DFT results

## NaCaBe2(BO3)2F (space group Cc)
r2SCAN results
bandgap pressure coefficient αP: 86.6 meV/GPa
computed volume deformation potential of the band gap aV: -6.77 eV
computed change in the smallest direct energy gap per unit volumetric strain: -7.35 eV
inverse volume compressibility: 78.2 GPa

## rhombohedral MgCdO2 (space group R-3m)
r2SCAN results
bandgap pressure coefficient αP: 28.3 meV/GPa
computed volume deformation potential of the band gap aV: -4.36 eV
computed change in the smallest direct energy gap per unit volumetric strain: -5.49 eV
inverse volume compressibility: 154 GPa

## triclinic C8H13CdCl2N5O4 (space group P-1)
r2SCAN+rVV10 results
bandgap pressure coefficient αP: -56.3 meV/GPa
computed volume deformation potential of the band gap aV: 1.17 eV
computed change in the smallest direct energy gap per unit volumetric strain: 1.17 eV
inverse volume compressibility: 20.8 GPa

## LiTiSi2O6 (space group C2/c)
r2SCAN+U results
bandgap pressure coefficient αP: -20.4 meV/GPa
computed volume deformation potential of the band gap aV: 2.45 eV
computed change in the smallest direct energy gap per unit volumetric strain: 2.58 eV
logarithmic volume derivative of the magnetic moment: 0.09
inverse volume compressibility: 120 GPa